Calculated properties

Ti2B [R3m] / r2SCAN / density of states within about 0.2 eV of the Fermi level: 0.668 states/eV per atom
HgGa4P4Se [R3m] / PBEsol / theoretical smallest direct gap: 0.750 eV